Calculated properties

r²SCAN+rVV10 gives ZrSeS on Bi2Te2S a binding energy of 13.8 meV/Å², a spacing of 3.46 Å and an interface dipole of 0.129 eV.
DFT-r2SCAN gives SiB3 in Imma a density of 2.47 g/cm³, an energy above competing phases of -43 meV/atom and a cohesive energy of 5.85 eV/atom. In the lab, SiB3 (Imma) shows a density of 2.52 g/cm³ (orthorhombic).
r²SCAN+rVV10 gives FePd(001) on top of TiN(100) a work of separation of 2.44 J/m², a shortest distance across of 1.97 Å and a contact potential of 1.68 eV.
DFT-r2SCAN gives SnCoLa4 in C2/m, monoclinic a strain at the best simple match to GaN(0001) of 10.8 %.